Calculated properties

With PBE0-D3(BJ), we obtain for the gas-phase reaction Co(Me-amd)2 → CoH(Me-amd) + CH3NC(CH3)NCH2 (Me-amd: N,N'-dimethylacetamidinate) (remark: not checked against measurements; a ground state's spin is unsure) a reaction enthalpy at 298 K of 273.3 kJ/mol and a molar reaction entropy at 298 K, 1 bar of 187 J/(mol K).